First-principles data

- AlIn₃P₂AsSb (space group P1, no. 1): DFT-HSE06 theoretical band gap 1.2 eV